Calculated properties

Q: What does ωB97M-V/SMD//B3LYP-D4 with 12 explicit outer waters give for aqueous [Ba(H2O)9]²⁺ (tricapped trigonal prismatic, singlet)?
A: The ⟨Σq_IAO⟩ of the outer waters is 0.46 e.